Calculated properties

compound  space group  case  method  remark  result
reaction RhCl(CO)2* + H* → Rh(CO)2* + HCl* on Si-terminated MnP-type RhSi(011) (axes b < a < c) precovered with 12.6 H per nm²  -  A = 1.58 nm²  rev-vdW-DF2  this method missed its lab check on clean surfaces' barriers  E$_{TS}$(covered) − E$_{TS}$(clean), both relative to the gas phase 1.39 eV
polar orthorhombic (Pca21) ZrO$_2$ with Si on 3.12% of the cation sites and Sn on 3.12% of the cation sites  -  at zero stress, single quasirandom Zr$_{30}$SiSnO$_{64}$ supercell without domain walls, tensor axes: 1 long axis, 3 along P (P = 0 in fluorite)  LDA  not checked against measurements  elastic stiffness constant C$_{11}$ 346 GPa; elastic stiffness constant C$_{22}$ 375 GPa; elastic stiffness constant C$_{33}$ 370 GPa; elastic stiffness constant C$_{23}$ 131 GPa; elastic stiffness constant C$_{13}$ 111 GPa; elastic stiffness constant C$_{12}$ 137 GPa
zircon (ZrSiO$_4$)  -  H$_\text{i}$–V$_\text{O}$ pair, charge 0, spin 1/2, about Cs symmetry, nucleus: Zr with 7 O at 2.14 to 2.29 Å, with the most spin  PBEsol on HSE06 geometries  hardly checked against measurements for such a metal; this charge is never the stable one; the orbital term is left out, and may be large; the isotropic part lacks core polarization  b(⁹¹Zr) (axial hf coupling, A∥ = a + 2b) -14.3 MHz
4-atom Sb nucleus on a Rh(111) substrate  -  no chemical reaction with the support  RPBE  the same calculation in r2SCAN+rVV10 missed its lab check  energy of the heaped or upright form relative to the flat-lying form 2.71 eV
amorphous In-Ga-Zn oxide (In:Ga:Zn = 1:3:6)  -  O atom (bonded to 1 In and 3 Zn; 2.57 Å from the defect) at an O vacancy holding one H (charge -1; as H on metal; the missing O was bonded to 1 In, 1 Ga and 2 Zn; nearest metals Zn at 1.5 Å, Ga at 1.7 Å, Zn at 2.0 Å, In at 2.6 Å and Ga at 3.5 Å)  r²SCAN  such values missed their lab check; a learned potential made the glass; metals trap two of the electrons, and in HSE06 such forms are almost never as stable as charge +1  ¹⁷O quadrupole coupling C_Q (eQV_zz/h) -1.89 MHz; quadrupolar asymmetry 0.76
sinoite (disilicon dinitride oxide)  -  O$_\text{N}$–Al$_\text{Si}$ pair, minimum-energy configuration at every charge state  r²SCAN  not checked against measurements  V$_{rel}$ (q = 0) 3.1 Å^3; formation energy sensitivity to equibiaxial tensile strain in the (001) plane for the defect with charge 0, ∂E$_{form}$/∂ε -54 meV/%; ∂E$_{form}$/∂ε for [100] uniaxial loading with free lateral relaxation, tensile strain positive, charge 0 -39 meV/%
polar o-phase (Pca21) HfO$_2$ (101) film with 8 layers of metal ions and vacuum on both sides  -  polar c axis, 3 NH substituting for O per face in a 36 Å² surface cell  one-shot HSE06 on r2SCAN+rVV10 orbitals and geometries  not checked against measurements; includes the effect of the field from its faces' net charge; the bare film is only metastable; it may have no barrier to the lower form; only metastable  reaction energy relative to the bare film per O replaced by NH, with NH$_3$ consumed and H$_2$O released (negative if favorable) 0.825 eV
amorphous indium zinc oxide with an atomic In:Zn ratio of 2:1  -  In atom (bonded to 5 O; 3.05 Å from the defect) at interstitial H (charge -1; as H on metal; nearest metals In at 1.9 Å, In at 2.0 Å, Zn at 2.9 Å, In at 3.1 Å and In at 3.1 Å)  LAK on r2SCAN geometries  such values missed their lab check, which had only other elements; a learned potential made the glass; usually not the lowest form at this charge  ¹¹⁵In C_Q 197 MHz
B-niobia  C2/c  point defect Ni$_\text{Nb}$  r²SCAN  -  unpaired electron count at charge +3 2; unpaired electron count at charge +2 1; unpaired electron count at charge +1 0.0; unpaired electron count at charge 0 1; unpaired electron count at charge -1 0.0; unpaired electron count at charge -3 2
silicon carbodiimide nitride  Aea2  point defect P$_\text{i}$  DD-RSH-CAM  a lower state may be missing; a further charge may be stable; this method missed its lab check  maximum stable charge state 3 e
initially clean InP(110) after adsorption of 1.4 N atoms per nm²  -  reaction NH3(g) → N(surface) + 3/2 H2(g), cell area 1.47 nm²  HSE06//r2SCAN+rVV10  r2SCAN+rVV10 missed its lab check on metals; a rebuilt layer, which a real surface needn't reach; this coverage is unstable against its neighbours, or a lower structure was missed  mean energy of reaction for building up this coverage from zero 1.95 eV
GaAlAs$_2$ (space group P-4m2) with 12.5% of the Ga atoms replaced by Si (1.4×10²¹ cm⁻³)  -  ordered alloy, periodic dopants in charge state q = 0, undoped lattice parameters from r2SCAN, w/o SOC  HSE06 on r2SCAN geometries  this method missed its lab check; the sampled k-points may miss some valleys  Fermi energy referenced to the VBM 2.191 eV; upward shift of the absorption onset energy 0.338 eV; conduction-electron optical mass m$_{opt}$ 0.354 mₑ; bare plasma frequency ω$_p$ 2.31 eV
amorphous indium gallium oxide with an atomic In:Ga ratio of 2:1  -  In atom (bonded to 6 O; to 4 O without the defect; 2.80 Å from the defect) at interstitial H (charge +1; as a hydroxyl; nearest metals In at 2.6 Å, In at 2.8 Å, In at 2.8 Å, Ga at 3.3 Å and In at 3.6 Å)  r²SCAN  not checked against measurements; a learned potential made the glass; without the cell's charged background, about 0.2 eV higher per unit of positive charge; with the core hole its sign may differ  initial-state In 1s core-level shift (CLS) from the mean In binding energy in the defect-free film -0.06 eV; initial-state contribution to the In 1s binding energy shift, referenced to the same atom with no defect present -0.14 eV
polar o-phase (Pca21) HfO$_2$ (100) film with 6 layers of metal ions and vacuum on both sides  -  c-polar, 1×2 surface cell (51 Å²), clean faces, 1 Al_Hf + 1 H_i, both at the second cation layer  r2SCAN+rVV10  not checked against measurements; includes a lasting rearrangement of the host  dopant-induced mean bond-vector change of cation layer 1 (layers counted from the face near the dopants) 0.62 Å; dopant-induced mean bond-vector change of cation layer 2 (layers counted from the face near the dopants) 0.31 Å; dopant-induced mean bond-vector change of cation layer 3 (layers counted from the face near the dopants) 0.07 Å; dopant-induced mean bond-vector change of cation layer 4 (layers counted from the face near the dopants) 0.03 Å; dopant-induced mean bond-vector change of cation layer 5 (layers counted from the face near the dopants) 0.02 Å; dopant-induced mean bond-vector change of cation layer 6 (layers counted from the face near the dopants) 0.01 Å
amorphous In-Ga-Zn oxide (In:Ga:Zn = 1:1:4)  -  Ga atom (bonded to 4 O; 3.27 Å from the defect) at interstitial H (charge +1; as a hydroxyl; nearest metals Zn at 2.4 Å, Ga at 2.4 Å, Zn at 2.6 Å, In at 2.7 Å and Ga at 3.3 Å)  LAK on r2SCAN geometries  such values missed their lab check; a learned potential made the glass; includes a lasting rearrangement of the glass  quadrupole interaction constant C_Q of the ⁷¹Ga nucleus 6.7 MHz
a-InGaZnO$_4$ (6.9 OH/nm²)  -  band of the symmetric C-H stretch of CH3 bonded to C (2 modes per cell) at the reacting site before the step O-H* + O-SiH2(NEt2)* → (O)2SiH2* + HNEt2 (earlier: SiH2(NEt2)2 binds at O-H and loses NEt2 as HNEt2), simulation cell of 1.2 nm²  PBEsol  not checked against measurements; one small patch, and a learned potential made the glass; rough, from few k-points  infrared intensity per cell, sum of the two in-plane polarizations 20 km/mol